{"compound": "SiO2", "space_group": "P6222", "system": "-1% biaxial strain in the (10-10) plane", "method": "DFT-LDA", "energy relative to the unstrained structure [meV atom⁻¹]": 1.602, "average in-plane stress (σ_xx + σ_yy)/2 (tensile > 0) [GPa]": -1.881}
{"compound": "LaScTa2O8", "space_group": "Cm", "system": "-0.75% biaxial strain in the (001) plane", "method": "MACE-MPA-0+D3(BJ) (machine-learned potential)", "energy relative to the unstrained structure [meV atom⁻¹]": 1.139, "average in-plane stress (σ_xx + σ_yy)/2 (tensile > 0) [GPa]": -1.817}
{"compound": "Ga3AlP3As", "space_group": "R3m", "system": "-4.5% biaxial strain in the (11-20) plane, other dimensions held", "method": "GFN1-xTB (tight binding)", "energy relative to the unstrained structure [meV atom⁻¹]": 50.89, "average in-plane stress (σ_xx + σ_yy)/2 (tensile > 0) [GPa]": -9.036}
{"compound": "Sn2ZrTiO6", "space_group": "Amm2", "system": "+0.75% biaxial strain in the (001) plane", "method": "SevenNet-0 (machine-learned potential)", "energy relative to the unstrained structure [meV atom⁻¹]": 0.985, "average in-plane stress (σ_xx + σ_yy)/2 (tensile > 0) [GPa]": 1.461}
{"compound": "monoclinic Ge₅Si₉", "space_group": "#8", "system": "+2.4% shear strain between [001] and [010]", "method": "PET-MAD-S 1.6 (machine-learned potential)", "energy relative to the unstrained structure [meV atom⁻¹]": 2.468, "shear component of the stress tensor [GPa]": 1.480}
{"compound": "CoFe", "space_group": "Cmm2", "system": "+4.5% biaxial strain in the (010) plane", "method": "GGA-PBEsol", "remark": "doubtful", "energy relative to the unstrained structure [meV atom⁻¹]": 47.92}
{"compound": "orthorhombic TaNb₃As₂Bi₂", "space_group": "#25", "system": "+4.5% uniaxial strain along [001]", "method": "DFT-LDA", "energy relative to the unstrained structure [meV atom⁻¹]": 14.22, "applied uniaxial stress (σ > 0 for tension) [GPa]": 5.093}
{"compound": "trigonal WMoN₂", "space_group": "#164", "system": "-1% biaxial strain in the (0001) plane", "method": "PET-OMat-S (machine-learned potential)", "energy relative to the unstrained structure [meV atom⁻¹]": 4.405, "average in-plane stress (σ_xx + σ_yy)/2 (tensile > 0) [GPa]": -7.121}
{"compound": "TaNbN2", "space_group": "Ama2", "system": "-0.8% biaxial strain in the (100) plane", "method": "GGA-PBE", "energy relative to the unstrained structure [meV atom⁻¹]": 3.490, "average in-plane stress (σ_xx + σ_yy)/2 (tensile > 0) [GPa]": -6.236}
{"compound": "TiSi2O6", "space_group": "C2", "system": "+1% biaxial strain in the (100) plane", "method": "rigid-ion Morse (force field)", "energy relative to the unstrained structure [meV atom⁻¹]": 0.456, "average in-plane stress (σ_xx + σ_yy)/2 (tensile > 0) [GPa]": 0.481}
{"compound": "rhombohedral Co₂AgCu₂", "space_group": "#166", "system": "-1.2% biaxial strain in the (0001) plane", "method": "PET-OMat-S (machine-learned potential)", "energy relative to the unstrained structure [meV atom⁻¹]": 3.548, "average in-plane stress (σ_xx + σ_yy)/2 (tensile > 0) [GPa]": -3.846}
{"compound": "orthorhombic YSc₅N₆", "space_group": "#47", "system": "-2% biaxial strain in the (001) plane", "method": "r2SCAN meta-GGA", "energy relative to the unstrained structure [meV atom⁻¹]": 14.98, "average in-plane stress (σ_xx + σ_yy)/2 (tensile > 0) [GPa]": -9.943}
{"compound": "SnPt₂S₂Te₃Se", "system": "atomically thin sheet, +2.4% uniaxial strain along a shortest lattice vector, other dimensions held", "method": "PET-MAD-S 1.6 (machine-learned potential)", "energy relative to the unstrained structure [meV atom⁻¹]": 4.993, "uniaxial membrane stress (negative in compression) [N/m]": 1.565}
{"compound": "trigonal In₃GaTe₂Se₂", "space_group": "#156", "system": "+3% biaxial strain in the (0001) plane", "method": "PET-OMAD-S+D3(BJ) (machine-learned potential)", "energy relative to the unstrained structure [meV atom⁻¹]": 11.63, "average in-plane stress (σ_xx + σ_yy)/2 (tensile > 0) [GPa]": 2.038}
{"compound": "monoclinic CoPt₂NiSi₄", "space_group": "#6", "system": "-3% biaxial strain in the (010) plane", "method": "MACE-MPA-0 (machine-learned potential)", "energy relative to the unstrained structure [meV atom⁻¹]": 16.57, "average in-plane stress (σ_xx + σ_yy)/2 (tensile > 0) [GPa]": -6.822}
{"compound": "trigonal SrCeO₃", "space_group": "#156", "system": "+2.4% biaxial strain in the (0001) plane", "method": "CHGNet 0.3.0 (machine-learned potential)", "energy relative to the unstrained structure [meV atom⁻¹]": 10.85, "average in-plane stress (σ_xx + σ_yy)/2 (tensile > 0) [GPa]": 4.332}
{"compound": "monoclinic RuNiGeSi", "space_group": "#4", "system": "-1% uniaxial strain along [010]", "method": "GGA-PBEsol", "energy relative to the unstrained structure [meV atom⁻¹]": 0.839, "applied uniaxial stress (σ > 0 for tension) [GPa]": -2.118}
{"compound": "alpha-NaVO₃", "system": "-1% biaxial strain in the (001) plane", "method": "PET-MAD-S 1.6 (machine-learned potential)", "energy relative to the unstrained structure [meV atom⁻¹]": 0.475, "average in-plane stress (σ_xx + σ_yy)/2 (tensile > 0) [GPa]": -0.599}
{"compound": "tetragonal SrHfO₃", "space_group": "#127", "system": "-1.5% uniaxial strain along [110]", "method": "GGA-PBEsol", "energy relative to the unstrained structure [meV atom⁻¹]": 2.896, "applied uniaxial stress (σ > 0 for tension) [GPa]": -4.397}
{"compound": "GaSe", "system": "atomically thin sheet, +1% biaxial strain in its plane", "method": "r2SCAN meta-GGA", "energy relative to the unstrained structure [meV atom⁻¹]": 1.869, "mean in-plane 2D stress (positive = tensile) [N/m]": 0.930}
{"compound": "rhombohedral BiSbSeTe₂", "space_group": "#160", "system": "-1.2% uniaxial strain along [0001]", "method": "DFT-LDA", "energy relative to the unstrained structure [meV atom⁻¹]": 0.497, "applied uniaxial stress (σ > 0 for tension) [GPa]": -0.445}
{"compound": "Ti3WSi8", "space_group": "Amm2", "system": "-1% uniaxial strain along [100]", "method": "PET-OMAD-S (machine-learned potential)", "energy relative to the unstrained structure [meV atom⁻¹]": 0.750, "applied uniaxial stress (σ > 0 for tension) [GPa]": -1.751}
{"compound": "Hf3ZrO8", "space_group": "Pmm2", "system": "+1% uniaxial strain along [001]", "method": "DFT-LDA", "energy relative to the unstrained structure [meV atom⁻¹]": 1.070, "applied uniaxial stress (σ > 0 for tension) [GPa]": 3.431}
{"compound": "WO3", "space_group": "Pm-3m", "system": "+0.75% biaxial strain in the (110) plane", "method": "GGA-PBE", "energy relative to the unstrained structure [meV atom⁻¹]": 2.109, "average in-plane stress (σ_xx + σ_yy)/2 (tensile > 0) [GPa]": 3.130}